DFT results

Compound & Symmetry & System & Functional & MLIP-BTE ⟨κ_lat⟩ at 300 K [W/(m K)] & Largest principal value of the lattice thermal conductivity tensor at 300 K (machine learning interatomic potential, phonon BTE) [W/(m K)] & min. principal κ_L (300 K, BTE, MLIP) [W/(m K)] & Ratio of largest to smallest principal lattice thermal conductivity at 300 K from the phonon Boltzmann equation with a machine-learnt potential & Average isotopically pure lattice thermal conductivity at 300 K (BTE, machine-learning potential) [W/(m K)] & Average phonon linewidth as a percentage of frequency at 300 K from a BTE calculation with a machine learning potential (MLP) [%] \\
\hline
BaFPZn & P4/nmm, #129 & temperature: 300 & Boltzmann equation in PET-MAD, on a structure that the potential relaxed and DFT didn't & 4.91 & 5.63 & 3.47 & 1.62 & 4.97 & 2.3 \\
magnesium niobium oxide MgNb2O4 & Pnnm, #58 & temperature: 300 & Boltzmann equation in PET-MAD, on a structure that the potential relaxed and DFT didn't & 27.65 & 41.70 & 9.45 & 4.41 & 28.10 & 0.6 \\
rhodium sesquioxide (Rh2O3) & R-3c, #167 & temperature: 300 & Boltzmann equation in PET-MAD, on a structure that the potential relaxed and DFT didn't & 62.16 & 63.45 & 59.58 & 1.06 & 62.20 & 0.5 \\
Zr2Ru3Sb2 & R3m & temperature: 300 & Boltzmann equation in PET-OMAD, on a structure that the potential relaxed and DFT didn't & 9.91 & 10.37 & 8.97 & 1.16 & 10.65 & 0.5 \\
calcium iodide (CaI2) & Pbcn, #60 & temperature: 300 & Boltzmann equation in PET-MAD, on a structure that the potential relaxed and DFT didn't & 0.86 & 0.96 & 0.77 & 1.25 & 0.86 & 3.2 \\
lutetium molybdenum oxide Lu6MoO12 & R-3, #148 & temperature: 300 & Boltzmann equation in PET-MAD, on a structure that the potential relaxed and DFT didn't & 2.98 & 4.00 & 2.47 & 1.62 & 2.98 & 3.0 \\
potassium cadmium zinc phosphide KCd2Zn2P3 & R-3m, #166 & temperature: 300 & Boltzmann equation in PET-MAD, on a structure that the potential relaxed and DFT didn't & 2.34 & 3.05 & 0.91 & 3.37 & 2.39 & 3.8 \\
lanthanum fluoride selenide (LaSeF) & P-6m2, #187 & temperature: 300 & Boltzmann equation in PET-MAD, on a structure that the potential relaxed and DFT didn't & 6.05 & 6.06 & 6.04 & 1.00 & 6.15 & 1.5 \\
AgAsCu2Se4 & Pmn21, #31 & temperature: 300 & Boltzmann equation in PET-MAD, on a structure that the potential relaxed and DFT didn't & 1.08 & 1.18 & 0.93 & 1.27 & 1.08 & 5.1 \\
sodium strontium cadmium arsenide Na2SrCdAs2 & Pmc21, #26 & temperature: 300 & Boltzmann equation in PET-MAD, on a structure that the potential relaxed and DFT didn't & 0.89 & 1.13 & 0.63 & 1.80 & 0.89 & 3.5 \\
potassium lithium indium oxide K2Li3InO4 & P-1, #2 & temperature: 300 & Boltzmann equation in PET-MAD, on a structure that the potential relaxed and DFT didn't & 1.38 & 1.82 & 1.01 & 1.80 & 1.38 & 6.4 \\